CH2CHCH(CH2)O* → CH2CHCHCH2* + O* on Mo(110); rev-vdW-DF2; C-O distance in the transition state (breaking bond): 1.76 Å; magnitude of the transition state's imaginary frequency (rigid slab): 456 cm-1; net Bader charge on the adsorbate in the transition state: -1.66 e; zero-point correction to the forward barrier: -0.04 eV
HCO* → CH* + O* on Ru(10-15); rev-vdW-DF2; C-O distance in the transition state (breaking bond): 1.82 Å; magnitude of the transition state's imaginary frequency (rigid slab): 539 cm-1; net Bader charge on the adsorbate in the transition state: -1.05 e; zero-point correction to the forward barrier: -0.02 eV